First-principles data

| crystal | symmetry | functional | remark | ω_max(Γ) [cm-1] |
|---|---|---|---|---|
| SnPd4Pt3 | C2/m | GGA-PBEsol | without LO-TO splitting | 203 |
| CrTi2N | P6_3/mmc | PET-OMat-S (machine-learned potential) | without LO-TO splitting | 547 |